Compound  Symmetry  Case  Functional  Remark  Result  measured
CsRbCa₂Bi₂  #99  -  r²SCAN  doubtful  hole conductivity effective mass (directional harmonic mean) 2.407 mₑ  -
NiCuAg₃  #8  -  SCAN  doubtful: it includes the strain energy of another functional's geometry  heat of formation 0.20 eV atom⁻¹  -
Co₂STe  #115  -  SCAN  doubtful: the cell isn't fully relaxed  V/N 17.2 Å³ per atom  -
Hf₂ZnGa₅  #65  -  HSE  -  V/N 17.0 Å³ per atom  -
Cd₂MnI₅Cl  #8  ε_[100] = +3%, uniaxial  LDA  -  maximum local spin moment 4.509 μB; E_strain 3.774 meV/atom; uniaxial stress (+ tensile, − compressive) 1.345 GPa  -
BeMg₃Se₂Te₂  #25  -  HSE  -  calculated E_g^dir 2.883 eV  -
Zr₄IrCu  #65  -  r2SCAN+rVV10  -  heat of formation -0.42 eV atom⁻¹  -
Ga₂SiSe  #122  +1% equibiaxial strain in (100)  GGA-PBEsol  without LO-TO splitting  maximum zone-center phonon frequency (no LO-TO splitting) 399 cm^-1  -
face-centered cubic palladium  -  uniaxially strained by +3.6% along [110], zero transverse strain  r²SCAN  -  bulk resistivity at room temperature 11.0 μΩ·cm  unstrained Pd (Fm-3m): resistivity = 10.8 μΩ cm (bulk value)
BaLaO  P4/nmm  -  HSE12s  -  V/N 40.2 Å³ per atom  -
HfRh6Ga  P4/mmm  -  GGA-PBEsol  without LO-TO splitting  maximum zone-center phonon frequency (no LO-TO splitting) 226 cm^-1  -
AgSbS  #12  pressure: 3 GPa  r²SCAN  -  min. optical phonon freq. at Γ (imag. as negative) 31.95 cm^-1  -
Zr₃Ga  #194  -  r2SCAN+rVV10  -  heat of formation -0.35 eV atom⁻¹  -
CsZnBiF₆  #149  -1% equibiaxial strain in (10-10)  r²SCAN  -  min. optical phonon freq. at Γ (imag. as negative) -59.16 cm^-1; mean high-frequency relative permittivity 2.220; n_∞ (orientational average) 1.490  -
Sr₂Pt₂Si₃Ge₃  #5  -  AM05  -  calculated E_g 0.00 eV  -
LaIn₂AuO₆  #2  -  HSE  doubtful  CBM effective mass 1.30 mₑ  -